Calculated properties

When AgCu3Cl4 in I-42m is calculated with r²SCAN + SOC, the valence split off energy is 0.099 eV, the valence spin splitting is 0.00 meV, the valence spin splitting coefficient α is 0.09 eV Å and the conduction spin splitting is 0.00 meV. When CePH in P63/mmc is calculated with r2SCAN, the energy of formation is -1.1 eV/atom. When C11H9F2N3O2 in P21 is calculated with r²SCAN+rVV10, the energy above hull is 339 meV/atom, the cohesive energy is 5.00 eV/atom and the density is 1.62 g/cm³. We ran r2SCAN on ZnAlF6 in R-3 and found that its volume is 11 Å³/atom. We ran r2SCAN on KCuAm2S4 in Cmcm and found that its mean Bader basin volume (K) is 20.9 Å³, its mean Bader basin volume (Cu) is 13.4 Å³, its mean Bader basin volume (Am) is 20.2 Å³ and its mean Bader basin volume (S) is 29.1 Å³. We ran r2SCAN on ScSn in I41/amd and found that its elastic constant (C11) is 145 GPa, its elastic constant (C12) is 85.7 GPa, its elastic constant (C13) is 26.1 GPa, its elastic constant (C33) is 143 GPa, its elastic constant (C44) is 46.2 GPa and its elastic constant (C66) is 88.0 GPa. When CsZrF5 in P4/mmm is calculated with r2SCAN, the electron density of states mass is 14 m_e, the effective density of conduction states at 300 K is 1.4e+21 per cm³, the distance to the next conduction band is 0.00 eV, the hole mass is 6.5 m_e, the hole density of states mass is 11 m_e and the effective density of valence states at 300 K is 9.4e+20 per cm³. When AuSi in C2/m is calculated with r2SCAN, the states at the Fermi level is 0.16 per eV per atom. When Ba2Au4Zn3Ge in P-4m2 is calculated with r2SCAN, the reflectance (450 nm) is 68 %, the reflectance (550 nm) is 65 %, the reflectance (633 nm) is 71 % and the reflectance (650 nm) is 69 %. We ran HSE06 on ReH2Cl6 in C2/c and found that its calculated least direct gap is 2.59 eV. When Y3Mg3PdGe2 in P-62m is calculated with r2SCAN, the permittivity at 633 nm (ε1) is 6.1 and the permittivity at 633 nm (ε2) is 19. We ran r²SCAN+U on Mg2FeTeO6 in P1 and found that its elastic constant (C45) is -4.0 GPa, its elastic constant (C46) is -2.4 GPa and its elastic constant (C56) is 6.8 GPa. We ran r²SCAN+rVV10 on C10H13NO in P21 and found that its hole mass (along a) is 5.5 m_e and its hole mass (along b) is 26 m_e. We ran r2SCAN on Y5AgGa2 in I4/mcm and found that its mean interband ε2 from 800 to 2500 nm is 40. When ZrTi3In2N2 in P3m1 is calculated with r2SCAN, the shear modulus is 97.0 GPa, the Young's modulus is 239 GPa, the Poisson ratio is 0.23, the density is 6.76 g/cm³, the hydrostatic bulk modulus is 148 GPa and the universal anisotropy index is 0.01. We ran r²SCAN+rVV10 on B8S16 in P21/c and found that its nearest neighbours (B–S) is 1.80 Å.